1. 5-layer stack of WS2 in AbA BcB CbC BcB CbC stacking, sites lettered from the bottom, anions in capitals: HSE06 on r²SCAN+rVV10 geometries (remark: not checked against measurements) absolute Γ-point VBM position (referenced to the vacuum above) -5.538 eV, layer 1 contribution to the VBM (layers counted from the bottom) 5 %, layer 2 contribution to the VBM (layers counted from the bottom) 26 %, layer 3 contribution to the VBM (layers counted from the bottom) 38 %, layer 4 contribution to the VBM (layers counted from the bottom) 26 %, layer 5 contribution to the VBM (layers counted from the bottom) 6 %
2. a 5-layer stack of MoSe2 in AbA BcB AbA BcB AbA stacking, sites lettered from the bottom, anions in capitals: optB86b-vdW (remark: not checked against measurements) VBM energy with the top-side vacuum level set to zero -5.160 eV, conduction band edge E_c relative to the vacuum level on the upper side -4.223 eV
3. 8 ML MoS₂ in the AbA BcB CaC AbA BcB CaC AbA BcB stacking arrangement, sites lettered from the bottom, anions in capitals: r²SCAN+rVV10 (remark: not checked against measurements) absolute Γ-point VBM position (referenced to the vacuum above) -5.601 eV, layer 1 contribution to the VBM (layers counted from the bottom) 0.00 %, layer 2 contribution to the VBM (layers counted from the bottom) 0.00 %, layer 3 contribution to the VBM (layers counted from the bottom) 0.00 %, layer 4 contribution to the VBM (layers counted from the bottom) 2 %, layer 5 contribution to the VBM (layers counted from the bottom) 10 %
4. a bilayer of α-In2Se3 (fourfold side down) on α-In2Se3 (fourfold side up) in AcBbA BcCaB stacking, at -4% biaxial strain, sites lettered from the bottom, anions in capitals: rev-vdW-DF2 (remark: not checked against measurements; a layer's own planes slip at some shifts, so it may keep its form only by symmetry) VBM energy with the top-side vacuum level set to zero -6.180 eV, conduction band edge E_c relative to the vacuum level on the upper side -5.763 eV
5. a 4-layer stack of BN in Ab Bc Ca Ab stacking, sites lettered from the bottom, anions in capitals: r²SCAN+rVV10 (remark: not checked against measurements) valence band edge E_v(K) relative to the vacuum above the top surface -5.731 eV, layer 1 contribution to the VBM (layers counted from the bottom) 100 %, layer 2 contribution to the VBM (layers counted from the bottom) 0.00 %, layer 3 contribution to the VBM (layers counted from the bottom) 0.00 %, layer 4 contribution to the VBM (layers counted from the bottom) 0.00 %, M-point conduction-band minimum (CBM) measured from the upper-surface vacuum level -1.050 eV
6. a 6-layer stack of WSe2 in AbA BcB CaC AbA BcB CaC stacking, sites lettered from the bottom, anions in capitals: optB86b-vdW (remark: not checked against measurements) VBM energy with the top-side vacuum level set to zero -5.129 eV, conduction band edge E_c relative to the vacuum level on the upper side -4.132 eV